Calculated properties

- Au2Ni7Pd3 (No. 2): DFT (r2SCAN) ΔEf 0.1 eV atom⁻¹
- Li3NbS4 (No. 121): r²SCAN+rVV10 ΔEf -1.3 eV atom⁻¹
- Bi2S3 (R-3m): r²SCAN+rVV10 ΔEf -0.4 eV atom⁻¹; vs lab value: Bi2S3 (Pnma): formation enthalpy -143.2 kJ/mol
- Cu4O8Ti3 (No. 166): hybrid DFT (HSE06) ΔEf -2.0 eV atom⁻¹
- N8TeTi6Zr2 (No. 65): DFT (r2SCAN) ΔEf -1.8 eV atom⁻¹
- Co5Ga4Ge (No. 12): DFT (r2SCAN) ΔEf -0.1 eV atom⁻¹
- SiZr2 (No. 140): DFT (r2SCAN) ΔEf -0.8 eV atom⁻¹; vs lab value: formation enthalpy -50 kcal/mol (CuAl2 type, 298 K)
- Rb3S12Sc8 (No. 10), non-spin-polarized: r²SCAN+rVV10 ΔEf -2.1 eV atom⁻¹
- ilmenite-type CuVO3 (R-3): r²SCAN+U ΔEf -1.8 eV atom⁻¹
- Cu3WO6 (Pa-3): r²SCAN+U ΔEf -1.4 eV atom⁻¹
- AgO3Sr2 (No. 71): DFT (r2SCAN) ΔEf -2.1 eV atom⁻¹
- As2Pd2Sr (No. 139): DFT (r2SCAN) ΔEf -0.8 eV atom⁻¹
- COsW (No. 186): DFT (r2SCAN) ΔEf 0.1 eV atom⁻¹
- open-framework Si (Si24) (Cmcm): DFT (r2SCAN) ΔEf 0.1 eV atom⁻¹
- ordered Cd0.5Zn0.5S (No. 122): r²SCAN+rVV10 ΔEf -0.9 eV atom⁻¹
- Bi4O7 (No. 2): r²SCAN+rVV10 ΔEf -1.3 eV atom⁻¹